r²SCAN-D4//ωB97X-D3(BJ) predicts that e + CHF2CF2CH2F → F + CHF2CFCH2F+ + 2e (dissociative ionization, gas phase) (parent molecule: 1,1,2,2,3-pentafluoropropane) has a thermochemical threshold energy at 0 K of 13.59 eV.
r²SCAN+rVV10//rev-vdW-DF2 predicts that HCHO* dissociation into HCO* + H* on ScSi(010) (Sc/Si termination, c < a < b setting) (remark: the same calculation in rev-vdW-DF2 missed its lab check) has an activation barrier from the adsorbed reactant of 1.03 eV and an energy of the transition state relative to the gas-phase reactant of -1.27 eV.
rev-vdW-DF2//r²SCAN+rVV10 gives the reaction HfCl4 → HfCl3* + Cl* at a full inhibitor layer of 1,3-dimethylimidazol-2-ylidene (bound by IMe → C5H7N2* + ½ H2; 3.8 per nm²) on bare Ru(0001) surface (1.57 nm² supercell) (remark: not checked against measurements) a reaction energy (from the separated reactants to the adsorbed products) of 0.90 eV.
harmonic transition-state theory on r²SCAN+rVV10//rev-vdW-DF2 predicts that the reaction CH2OH* → CH2* + OH* on Si-terminated hexagonal MoSi2(10-11) (remark: the same calculation in rev-vdW-DF2 missed its lab check on barriers; the surface itself rearranges) has a log10 of the forward rate constant in s⁻¹ (200 °C) of 5.2, a log10 of the forward rate constant in s⁻¹ (300 °C) of 6.7 and a log10 of the forward rate constant in s⁻¹ (400 °C) of 7.7.